Computed values

zincblende Ge₀.₅Si₀.₅, Pd replacing Ge (Pd_Ge) | DFT-HSE06 | minimum Pd–Si interatomic distance in charge state +1 2.37 angstrom | Pd off-site displacement, q = +1 0.07 angstrom